{"compound": "Ti cluster with 2 atoms on H-covered Si(111), at one H per top Si atom", "system": "lowest form found, including any reaction with the surface", "method": "r2SCAN+rVV10", "remark": "this method missed its lab check; it reacts with the surface, and a lower structure may well be missing", "energy gain per atom on clustering of isolated adatoms (positive if clustering is favourable) [eV]": 0.56}